Ta2CoIr3 (space group R-3m); DFT (PBEsol); lowest optical phonon at the zone centre (negative if imaginary): -110.0 cm⁻¹
TaRu2Cu (space group I-4m2), on the lattice of TaRu2Pt; DFT (PBEsol); Drude plasma energy (along c): 3.249 eV; resistivity times mean free path, ρλ (mean over directions): 8.736 10⁻¹⁶ Ω m²; resistivity times mean free path, ρλ (in the basal plane): 7.682 10⁻¹⁶ Ω m²; resistivity times mean free path, ρλ (along c): 12.04 10⁻¹⁶ Ω m²